First-principles data

HSE06-D3(BJ)//r²SCAN+rVV10 run on fluorinated (1̄11) facet of m-HfO₂ carrying 18.3 F per square nanometre, ligand transfer F* + CH3COOH → CH3COO* + HF, which hands CH3COO to a top Hf atom (originally bonded to 5 F and 3 O), 1.31 nm² surface cell (remark: not checked against measurements; the starting site has a lower form; the surface is metastable, as it has a lower form) finished: ΔE_ads before reaction (negative if bound) = -1.49 eV
RPBE//r²SCAN+rVV10 run on amorphous SiO₂ with a surface OH density of 4.1 nm⁻², reaction (O)2Zr(C5H5)(NMe2)* + H2O → (O)2Zr(C5H5)(OH)* + HNMe2 (co-reactant's ligand exchange; following O-H* + ZrCp(NMe2)3 → O-Zr(C5H5)(NMe2)2* + HNMe2 and then O-H* + O-Zr(C5H5)(NMe2)2* → (O)2Zr(C5H5)(NMe2)* + HNMe2; the grafted Zr is bonded to two O of the surface), 1.45 nm² supercell (remark: not checked against measurements; one patch of a glass that a learned potential made; the reference surface relaxed to a lower form) finished: ΔE_ads of the pre-reaction complex (negative when bound) = -0.34 eV, overall reaction energy ΔE (isolated reactants → isolated products) = -0.66 eV, E(separated products) − E(separated reactants) at the best site found = -0.63 eV, reaction energy ΔE_r before product desorption, referenced to the separated reactants = -0.55 eV, energy required to desorb the gaseous product = -0.11 eV
rev-vdW-DF2//r²SCAN+rVV10 run on Si(100)-(2×1):Cl with one Cl on each dimer atom, etch step Cl(g) → Cl (on its neighbour Si), with the surface's C-Si (the named bond) parted (the first reaction of Cl• near the C-Si dimer bond of (*Si)2(*SiCl)CCl; C in place of the reacting Si atom), 1.18 nm² surface cell (remark: not checked against measurements; without the halogen atom's spin-orbit coupling) finished: ΔE_ads before reaction (negative if bound) = -0.43 eV
HSE06-D3(BJ)//r²SCAN+rVV10 run on fluorinated α-Al2O3(0001), with 10.2 F per nm², ligand transfer F* + Al(C2H5)3 → C2H5* + AlF(C2H5)2, which hands C2H5 to a top Al atom (originally bonded to 2 O and 2 F), 1.37 nm² cell (remark: not checked against measurements; the starting site has a lower form) finished: ΔE_ads before reaction (negative if bound) = -1.49 eV, overall reaction energy, separated reactants to separated products = -0.56 eV, ΔE from separated reactants to adsorbed products, prior to desorption = -1.73 eV, energy change on desorption of the gaseous product = 1.17 eV